At the DFT (r2SCAN) level, an In atom (bonded to 5 O; to 6 O without the defect; 2.49 Å from the defect) at an O vacancy (charge +2; the missing O was bonded to 3 In and 1 Ga; nearest metals In at 1.7 Å, Ga at 2.5 Å, In at 2.5 Å, In at 2.6 Å and Zn at 3.0 Å) in low-density amorphous structure of InGaZnO4 at 5.53 grams per cubic centimetre (remark: such values missed their lab check, which had only other elements; a learned potential made the glass; includes a lasting rearrangement of the glass) shows a ¹¹⁵In NQCC (C_Q) of -252 MHz and a quadrupolar asymmetry of 0.51.

According to LAK on r2SCAN geometries, an In atom (bonded to 5 O at 2.03 to 2.34 Å) in amorphous oxide with a metal composition of In:Ga:Zn = 2:2:1 (pristine, quenched model 2) (remark: such values missed their lab check, which had only other elements; a learned potential made the glass) has a ¹¹⁵In NQCC (C_Q) of -191 MHz.